Simulation summary

PBEsol predicts that C$_3$Hf$_3$Mo$_2$N$_3$W (P31m, no. 157) ((0001) in-plane biaxial strain of -1%) has a density of states within about 0.4 eV of the Fermi level of 0.355 states/eV per atom, an energy relative to the unstrained cell of 5.077 meV/atom and a mean in-plane stress, positive in tension of -7.346 GPa.
LDA predicts that CGe$_7$ (C2/m, no. 12) ((001)-plane biaxial strain: +2.25%, cell clamped out of plane) has a density of states within about 0.4 eV of the Fermi level of 0.108 states/eV per atom, an energy relative to the unstrained cell of 12.27 meV/atom and a mean in-plane stress, positive in tension of 4.144 GPa.
vdW-DF predicts that Ge$_3$N$_3$P$_5$Sn$_3$ (P$\bar{6}$, no. 174) has a density of states within about 0.4 eV of the Fermi level of 0.232 states/eV per atom.
LDA predicts that VPt3S8 (P2/m) has a density of states within about 0.4 eV of the Fermi level of 0.366 states/eV per atom, a spin polarisation near the Fermi level of 56.50 % and a largest spin moment on one atom of 1.115 μB.
PW91 gives AuMn (Pm$\bar{3}$m, no. 221) (using the MnPd cell parameters) a density of states within about 0.4 eV of the Fermi level of 0.558 states/eV per atom and a largest spin moment on one atom of 3.491 μB. As measured, unstrained AuMn (body-centred tetragonal, c/a < 1, P4/mmm) has an ordered moment of 4.2 μB (for Mn).
r²SCAN predicts that Al$_2$Ni$_7$Pb$_2$ (P$\bar{6}$m2, no. 187) has a density of states within about 0.4 eV of the Fermi level of 0.564 states/eV per atom.
PBEsol gives a sheet of AgF2 a density of states within about 0.4 eV of the Fermi level of 0.645 states/eV per atom.
PBE gives TaV5CN5 (P3m1) a density of states within about 0.4 eV of the Fermi level of 0.725 states/eV per atom.
PBEsol predicts that CoMnNi$_2$ (Pmmm, no. 47) has a density of states within about 0.4 eV of the Fermi level of 1.279 states/eV per atom and a largest spin moment on one atom of 2.844 μB.
r²SCAN gives CrWHfN3 (P3m1) (remark: not the ground state) a density of states within about 0.4 eV of the Fermi level of 0.365 states/eV per atom and a largest spin moment on one atom of 2.476 μB.
LDA predicts that AgAlTe2 (Pm) (+3% uniaxial strain along [100], other dimensions held) (remark: doubtful: the average over energy may be far from the value at the Fermi level itself, and can even change the other way) has a density of states within about 0.4 eV of the Fermi level of 0.479 states/eV per atom.
LAK gives C$_4$Ge$_4$HfSi$_7$ (P3m1, no. 156) a density of states within about 0.4 eV of the Fermi level of 0.263 states/eV per atom.
PBEsol+SOC gives In$_3$LiNi$_6$Sb$_3$ (P$\bar{6}$m2, no. 187) a density of states within about 0.4 eV of the Fermi level of 0.501 states/eV per atom.
LDA gives Pt$_2$SSe$_3$ (Pm, no. 6) (ordering with Pm symmetry, 42% of pairs unlike) a density of states within about 0.4 eV of the Fermi level of 0.289 states/eV per atom and an energy relative to the P2/m order of -1.395 meV/atom.
PBE+D3(BJ) predicts that S$_3$Se$_5$Ta$_2$W$_2$ (P3m1, no. 156) has a density of states within about 0.4 eV of the Fermi level of 0.347 states/eV per atom.
PBEsol gives WMoTe4 (P21/m) (+4.5% uniaxial strain along [100]) a density of states within about 0.4 eV of the Fermi level of 0.389 states/eV per atom.
PBEsol gives NbMoS4 (Pmma) (at 2 GPa) (remark: doubtful) a density of states within about 0.4 eV of the Fermi level of 0.463 states/eV per atom.
optB86b-vdW gives Nb$_2$S$_2$SeTe (P3m1, no. 156) (ordering with P3m1 symmetry, 27% of pairs unlike) (remark: doubtful) a density of states within about 0.4 eV of the Fermi level of 0.799 states/eV per atom.
PW91 gives Al$_{12}$MoNbTi$_2$ (Pmmm, no. 47) a density of states within about 0.4 eV of the Fermi level of 0.294 states/eV per atom.
PBEsol predicts that C$_2$NbSi (Pm, no. 6) has a density of states within about 0.4 eV of the Fermi level of 0.310 states/eV per atom.
LDA gives HfSe$_4$V (P$\bar{3}$m1, no. 164) a density of states within about 0.4 eV of the Fermi level of 0.514 states/eV per atom, a spin polarisation near the Fermi level of 44.49 % and a largest spin moment on one atom of 1.041 μB.
rSCAN predicts that TaNbC2 (P-6) has a density of states within about 0.4 eV of the Fermi level of 0.449 states/eV per atom.
PBE predicts that C$_{12}$LiZn (P6/mmm, no. 191) ((11$\bar{2}$0) in-plane biaxial strain of -1.6%) has a density of states within about 0.4 eV of the Fermi level of 0.132 states/eV per atom, an energy relative to the unstrained cell of 6.407 meV/atom and a mean in-plane stress, positive in tension of -4.923 GPa.
PBEsol predicts that W3Zr5Si6Ge2 (Pmm2) has a density of states within about 0.4 eV of the Fermi level of 0.487 states/eV per atom.